[PET-OMat-S (machine-learned potential)] LaSe2 in #12, S_Se (next to 4 La and 1 Se), 1 out of 16: ΔE_sub = -0.2 eV
[r2SCAN meta-GGA] ordered Si0.5Ge0.5O2 in #5: mean separation ⟨d⟩ between silicon and its 4 closest neighbors = 1.618 Å, mean separation ⟨d⟩ between germanium and its 4 closest neighbors = 1.732 Å
[r2SCAN meta-GGA] ordered PtGe0.5Si0.5 in #26: unit-cell edge length a = 3.649 Å, lattice constant b = 12.11 Å, lattice constant c = 5.708 Å
[DFT (PBEsol)] TiHf2C2N in P3m1, neutral C-on-N antisite, 24-atom cell: density of states N(E) averaged over approximately EF ± 0.4 eV = 0.211 states/eV per atom
[HLE16] Cu2HfSe3 in C2/m, (110) surface, 7.5 Å film: VBM depth below vacuum = 6.8 eV
[DFT-LDA] Sr2AgAl(010) slab in #11, 9.3 Å thin film: surface energy γ = 0.9 J/m2
[DFT (PBEsol)] cubic Mg3N2, Ge_N (site 2 of 2), 1 out of 16: ΔE_sub = 5.1 eV
[r²SCAN+rVV10] MgRh2(10-10) slab in #194, 13.2 Å thin film: calculated bandgap energy = 0.0 eV
[DFT (PBEsol)] Sc2GeTe in #166, neutral V_Sc, 28-site supercell: density of states N(E) averaged over approximately EF ± 0.4 eV = 0.387 states/eV per atom
[DFT (PBEsol)] Ti4PtZn, (101) film, about 9 Å thick: unit-cell edge length a = 3.095 Å, lattice constant b = 10.25 Å, average nearest-neighbour interatomic distance = 2.651 Å, thickness t measured between outermost atomic centres = 7.590 Å
[vdW-DF-cx] SnPO3F in #14: formation enthalpy = -2.1 eV/atom
[DFT-LDA] YAgS2 in #19, Zr_Y, dopant: Zr, 25% (remark: doubtful): total spin moment per cell = 0.064 μ_B, largest single-site spin moment (m_max) = 0.026 μ_B
[DFT (PBEsol)] Ga4P3Sb in P1, Sn substituting for Sb, 1 in 4: ΔE_sub = 0.6 eV
[MACE-MPA-0 (machine-learned potential)] YRu2GeC in Cmcm: Voigt–Reuss–Hill shear modulus = 56.13 GPa, Young's modulus E in the Hill approximation = 151.2 GPa, Poisson's ratio (Voigt–Reuss–Hill average) = 0.347
[r2SCAN meta-GGA] Ba5Al5Sn in #187, Ga_Al (4-fold site), 1 out of 20: density of states N(E) averaged over approximately EF ± 0.4 eV = 0.352 states/eV per atom
[HSE06 hybrid DFT] Cs2CaCd2S4(010) slab in #12, 8.4 Å thin film: calculated min. direct gap = 2.407 eV
[DFT (PBEsol)] Sc5Co4Sn in #123: second-order elastic constant C33 = 187.1 GPa, second-order elastic constant C44 = 46.73 GPa, Poisson's ratio (Voigt–Reuss–Hill average) = 0.297, longitudinal wave velocity of the polycrystalline aggregate = 5.481 km s⁻¹, transverse elastic wave velocity in the polycrystal = 2.947 km s⁻¹, Debye temperature (elastic) = 388.6 K
[r²SCAN+SOC] TiNb4Ge3(101) slab in #140, 11.2 Å thin film: calculated bandgap energy = 0.0 eV
[HSE06 hybrid DFT] Sr2GeO4 in #40, Ba_Sr (15-fold site), 1 out of 8: calculated maximum gap around the Fermi energy = 5.034 eV, calculated energy gap between occupied and unoccupied states = 5.034 eV
[PET-MAD-S 1.6 (machine-learned potential)] HfAgZn in #187: formation enthalpy = -0.1 eV/atom
[HSE06 hybrid DFT] Ti3Ni4 in #148, Fe_Ni (8-fold site), 1 out of 16: ΔE_sub = 1.2 eV
[HSE06+D3(BJ)] Nb3Te2 in #139, nanosheet, 1-layer: density of states N(E) averaged over approximately EF ± 0.2 eV = 0.329 states/eV per atom
[r2SCAN meta-GGA] A15 Mo3Sn, Ta_Sn, 1 out of 8: density of states N(E) averaged over approximately EF ± 0.4 eV = 0.584 states/eV per atom
[DFT-LDA] V4Pt5Au(110) slab in #123, 7.6 Å thin film: density of states N(E) averaged over approximately EF ± 0.2 eV = 1.267 states/eV per atom